DFT results

Within optB88-vdW, NaTlCdTe2 (C2/m) is found to have a conduction-band effective mass of 0.26 m0.
LiInAs (P-3m1) was studied in r²SCAN (remark: doubtful: the gap is so narrow that the bands may be inverted), where its conduction-band effective mass equals 0.06 m0.
Rb2I2BrCl3 (R3m) was studied in r²SCAN, where its conduction-band effective mass equals 1.28 m0.
Within r²SCAN, Sr2WMoO8 (I-4) (remark: doubtful) is found to have a conduction-band effective mass of 3.20 m0.
MgCd4S3Te2 (I-4m2) was studied in r²SCAN, where its conduction-band effective mass equals 0.16 m0.
ScIn2AlN4 (Cmmm) was studied in GGA-PBEsol, where its conduction-band effective mass equals 0.16 m0.
Within HSE, Cd7S5Te2 (R3m) is found to have a conduction-band effective mass of 0.14 m0.
Within M11-L, Sr2Li2AsPO8 (Amm2) is found to have a conduction-band effective mass of 0.59 m0.
Within GGA-PBEsol, CsRb4I5 (Immm) is found to have a conduction-band effective mass of 0.33 m0.
AsSBr (P21/m) was studied in rVV10, where its conduction-band effective mass equals 0.27 m0.
Within GGA-PBEsol, SrCaMgAs2 (Cmc21) is found to have a conduction-band effective mass of 0.31 m0.
BaMgSe2 (R3m) was studied in r²SCAN, where its conduction-band effective mass equals 0.72 m0.
RbInSnBr6 (P312) was studied in r²SCAN, where its conduction-band effective mass equals 0.93 m0.
YGa2AlN4 (Pmm2) was studied in TASK, where its conduction-band effective mass equals 0.25 m0.
Within TASK, ScIn2N3 (Imm2) is found to have a conduction-band effective mass of 0.30 m0.
NaAgPtF6 (P312) was studied in GGA-PBEsol (remark: doubtful), where its conduction-band effective mass equals 3.78 m0.